{"compound": "amorphous HfO2 with 6.7 OH per nm²", "system": "bis(cyclopentadienyl)cobalt adsorbed, 1.19 nm² cell", "method": "r2SCAN+rVV10", "remark": "one patch of a glass that a learned potential made", "shortest carbon–hydrogen distance, from the molecule to the surface [Å]": 2.30, "net charge of the adsorbed molecule by Bader charge analysis [e]": 0.00}